DFT results

interstitial O near the interface of SiO2 on the polar faces of 4H-SiC (0.7 Å into the amorphous SiO2 from interface 1, the Si face, (0001), of 4H-SiC against SiO2, bonded to 1 C + 1 Si at charge +2, bonded to 1 Si at charge -2) was studied in r²SCAN (remark: one site in one model; a metastable level in HSE06; the same calculation in HSE06 missed its lab check), where its thermodynamic transition level ε(+2/+1) relative to the 4H-SiC valence band maximum equals 0.18 eV and its thermodynamic transition level ε(+1/0) relative to the 4H-SiC valence band maximum equals 0.15 eV.